First-principles data

formula, symmetry, functional, "calculated band gap by G0W0, before the exciton [eV]"
rhombohedral LaGaO₃, #167, "G0W0@r2SCAN, before the exciton", 5.95